Computed values

Task: estimate the r2SCAN+rVV10 result for the band of the O-H stretch of weakly hydrogen-bonded OH bonded to Si (the lower in wavenumber of 2 such; one mode per cell) at the reacting site before the step Sn-O-H* + HfCl4 → Sn-O-HfCl3* + HCl (earlier: SnCl4 binds at O-H and loses Cl as HCl, then H2O replaces the grafted group's Cl with OH, releasing HCl (three times)) on α-cristobalite SiO₂(101) slab bearing 4.9 single silanols (≡Si-OH) per square nanometer of surface (1.6 nm² cell) (remark: not checked against measurements).
Answer: per-cell infrared absorption intensity for light polarized normal to the surface 16 km/mol

Task: estimate the r2SCAN+rVV10 result for the band of the rock of CH3 bonded to three Mo (mixed with the symmetric Mo-C stretch of CH3 bonded to three Mo; the lower in wavenumber of 2 such; one mode per cell) at the reacting site after the step NMe2* → NMe* + CH3* (earlier: NMe2 is adsorbed alone) on Mo(110) (clean) (1.1 nm² cell) (remark: not checked against measurements; the product may have lower forms).
Answer: per-cell infrared absorption intensity for light polarized normal to the surface 0.0 km/mol

Q: What does PBEsol give for the band of the antisymmetric Hf-O stretch of O bonded to three Hf and Mo (one mode per cell) at the reacting site after the step MoCl5 → MoCl4* + Cl* on clean (1̄11) surface of HfO₂ in the monoclinic phase (1.3 nm² cell) (remark: not checked against measurements; the product may have lower forms; less sure, as it couples to atoms that were held)?
A: The per-cell infrared absorption intensity for light polarized normal to the surface is 0.2 km/mol.

Task: estimate the rev-vdW-DF2 result for the band of the antisymmetric Ga-N stretch of N bonded to three Ga and Mo (the 3rd highest in wavenumber of 3 such; one mode per cell) at the reacting site after the step MoO2Cl2 → MoO2Cl* + Cl* on bare GaN(10-10) (1.0 nm² cell) (remark: not checked against measurements; the product may have lower forms).
Answer: per-cell infrared absorption intensity for light polarized normal to the surface 13 km/mol

Task: estimate the PBEsol result for the band of the bend of CH bonded to two C (the 5th highest in wavenumber of 9 such; 2 modes per cell) at the reacting site after the step N-H* + SiPh(OMe)3 → N-SiPh(OMe)2* + MeOH on β-Si₃N₄(0001) with 6.0 NH₂/nm² and 6.0 NH/nm² (1.5 nm² cell) (remark: not checked against measurements; the product may have lower forms; rough, from few k-points).
Answer: total in-plane IR intensity per cell (both components added) 5.3 km/mol

Task: estimate the PBEsol result for the band of the bend of OH bonded to Ga and In (the 4th highest in wavenumber of 4 such; one mode per cell) at the reacting site before the step O-H* + WF6 → O-WF5* + HF on amorphous InGaZnO4 with 6.9 OH per nm² (1.2 nm² cell) (remark: not checked against measurements; one small patch, and a learned potential made the glass; less sure, as it couples to atoms that were held).
Answer: per-cell infrared absorption intensity for light polarized normal to the surface 17 km/mol

Task: estimate the PBEsol result for the band of the scissor of NH2 bonded to Si (4 modes per cell) at the reacting site before the step N-H* + MoO2Cl2 → N-MoO2Cl* + HCl on Si(100)-2×1 saturated with one NH₂ and one H per dimer (NH₂ groups aligned on one side of the row) (1.2 nm² cell) (remark: not checked against measurements).
Answer: per-cell infrared absorption intensity for light polarized normal to the surface 37 km/mol

Task: estimate the r2SCAN+rVV10 result for the band of the antisymmetric C-H stretch of CH2 bonded to C and Ir (one mode per cell) at the reacting site after the step ZnEt* → Zn* + Et* (earlier: ZnEt2 dissociates at its bond to Et) on Ir(111) (clean) (1.0 nm² cell) (remark: not checked against measurements; noisy force constants; the product may have lower forms).
Answer: per-cell infrared absorption intensity for light polarized normal to the surface 0.0 km/mol

Q: What does rev-vdW-DF2 give for the band of the antisymmetric deformation of CH3 bonded to N (mixed with the umbrella of CH3 bonded to N; 12 modes per cell) at the reacting site after the step O-H* + Hf(NMe2)4 → O-Hf(NMe2)3* + HNMe2 on OH-terminated 4H-SiC(0001) (one OH per surface Si atom) (1.0 nm² cell) (remark: not checked against measurements; an idealized termination; the product may have lower forms)?
A: The per-cell infrared absorption intensity for light polarized normal to the surface is 14 km/mol.

Q: What does PBEsol give for the band of the C-H stretch of CH3 bonded to Al and Ru (the higher in wavenumber of 2 such; one mode per cell) at the reacting site after the step AlMe3 → AlMe2* + Me* on O/Ru(0001) at θ = 1/4 ML, hcp hollow sites, (2×2) (1.0 nm² cell) (remark: not checked against measurements; the product may have lower forms)?
A: The per-cell infrared absorption intensity for light polarized normal to the surface is 1.1 km/mol.

Q: What does rev-vdW-DF2 give for the band of the bend of OH bonded to three La (mixed with the bend of OH bonded to Hf and La; the 2nd highest in wavenumber of 4 such; one mode per cell) at the reacting site after the step O-H* + O-HfCl3* → (O)2HfCl2* + HCl (earlier: HfCl4 binds at O-H and loses Cl as HCl) on hydroxylated h-La₂O₃(0001) (10.0 OH nm⁻²) (1.2 nm² cell) (remark: not checked against measurements; one of several forms of this termination; the product may have lower forms)?
A: The per-cell infrared absorption intensity for light polarized normal to the surface is 6.9 km/mol.

Task: estimate the r2SCAN+rVV10 result for the band of the skeletal bend at Mo bonded to Cl, Ge and two O (one mode per cell) at the reacting site after the step Ge-H* + MoO2Cl2 → Ge-MoO2Cl* + HCl on Ge(111), with one H on each top Ge atom (1.2 nm² cell) (remark: not checked against measurements; the product may have lower forms).
Answer: per-cell infrared absorption intensity for light polarized normal to the surface 1.5 km/mol

Q: What does PBEsol give for the band of the umbrella of CH3 bonded to N (3 modes per cell) at the reacting site after the step Si-H* + Hf(NEtMe)4 → Si-Hf(NEtMe)3* + HNEtMe on Si₀.₅Ge₀.₅(100)-(2×1) at 1 ML H coverage (one H on each dimer atom) (1.2 nm² cell) (remark: not checked against measurements; one random arrangement of the alloy; the product may have lower forms; rough, from few k-points)?
A: The total in-plane IR intensity per cell (both components added) is 52 km/mol.

Q: What does PBEsol give for the band of the bend of OH bonded to two Al and Ti (the 2nd highest in wavenumber of 4 such; one mode per cell) at the reacting site after the step O-SiMe3* + TiCl4 → O-TiCl3* + SiMe3Cl (earlier: SiMe3(NMe2) binds at O-H and loses NMe2 as HNMe2) on hydroxylated α-Al2O3(0001), with 15.3 bridging OH per nm² (1.4 nm² cell) (remark: not checked against measurements; the product may have lower forms; rough, from few k-points)?
A: The total in-plane IR intensity per cell (both components added) is 140 km/mol.

Task: estimate the r2SCAN+rVV10 result for the band of the symmetric C-H stretch of CH3 bonded to Al (one mode per cell) at the reacting site after the step AlMe3 → AlMe2* + Me* on Rh(111) (clean) (1.0 nm² cell) (remark: not checked against measurements; the product may have lower forms).
Answer: per-cell infrared absorption intensity for light polarized normal to the surface 5.7 km/mol